According to r2SCAN+rVV10, the band of the Ge-H stretch of GeH bonded to Ge and two Si (one mode per cell) at the reacting site after the step Si2H6(g) → Si2H5* + H* (at two bonded surface atoms (bare Ge and bare Ge)) on otherwise H-covered Si(110) (1.3 nm² cell) (remark: not checked against measurements; this method's intensities are noisy on Si and Ge, and weak ones by twofold or more; the product may have lower forms) has an infrared intensity (per cell, field normal to the surface) of 11 km/mol.
According to GGA-PBEsol, the band of the twist of CH2 bonded to C and Si (mixed with the rock of CH3 bonded to C; the lower in wavenumber of 2 such; one mode per cell) at the reacting site after the step O-H* + Si(nPr)(OMe)3 → O-Si(nPr)(OMe)2* + MeOH on amorphous SiO2 with a surface OH density of 4.1 nm⁻² (computational cell 1.5 nm² in area) (remark: not checked against measurements; one small patch, and a learned potential made the glass; the product may have lower forms) has an infrared intensity (per cell, field normal to the surface) of 1.9 km/mol.